Simulation summary

Q: What does PET-OMat-S (machine-learned potential) give for rhombohedral Zr4SiN5 (space group R-3m, No. 166) (remark: without LO-TO splitting)?
A: The maximum zone-center phonon frequency (no LO-TO splitting) is 586 cm⁻¹.

Q: What does SevenNet-0+D3(BJ) (machine-learned potential) give for monoclinic C6H6N2OS2 (space group P21, No. 4) (remark: doubtful: it relaxed to a cell whose proportions differ from the given one's by over 8%; without LO-TO splitting)?
A: The maximum zone-center phonon frequency (no LO-TO splitting) is 3341 cm⁻¹.

Q: What does PBEsol give for orthorhombic SrGe2Te3 (space group Immm, No. 71) (remark: without LO-TO splitting)?
A: The maximum zone-center phonon frequency (no LO-TO splitting) is 192 cm⁻¹.

Task: estimate the PBEsol result for rhombohedral MgLa2ZrO6 (space group R-3, No. 148) (remark: without LO-TO splitting).
Answer: maximum zone-center phonon frequency (no LO-TO splitting) 696 cm⁻¹